DFT results

Task: estimate the LDA result for ordered CdS0.4Se0.2Te0.4(010) (space group Cm) (4.3 Å film) (remark: doubtful: it includes the strain energy of another functional's geometry).
Answer: γ_surf 0.34 J m-2

Q: What does PBEsol give for Fe2Ir(100) (space group C2/m) (8.3 Å film)?
A: The vacuum work function is 4.65 eV.

Q: What does PBEsol give for a neutral Al vacancy defect (Vac_Al) (site 2 of 3) in ordered In1.5Al1.5N2P (space group P1) (24-atom cell) (remark: doubtful)?
A: The calculated widest band gap in the vicinity of the Fermi level is 0.231 eV.

Q: What does r2SCAN give for F substituting for O (site 2 of 3) in CsTaP2O8 (space group C2/m) (1 in 24)?
A: The total spin moment ms of the cell is 1 μB and the largest atomic spin magnetic moment is 0.204 μB.

Q: What does MS-B86bl give for V3C2Si (space group P63/mmc)?
A: The near-Fermi-level density of states (DOS, window half-width ≈ 0.4 eV) is 0.669 states/eV per atom.

Q: What does PBEsol give for CoNiSi(001) (space group Pnma) (3.5 Å film)?
A: The near-Fermi-level density of states (DOS, window half-width ≈ 0.2 eV) is 1.333 states/eV per atom, the spin polarization ratio near the Fermi energy is -70.59 % and the largest atomic spin magnetic moment is 0.724 μB.

Task: estimate the PBEsol+DMFT result for Si substituting for As (site 1 of 2) in Co2As (space group P-62m) (1 in 9).
Answer: long-time d-shell moment in the paramagnet (maximum over sites) 0.531 μB and max. d-shell μ_inst 1.474 μB

Task: estimate the r2SCAN result for Hf2PdCu2(100) (space group P4/mbm) (13.6 Å film).
Answer: γ_surf 2.01 J m-2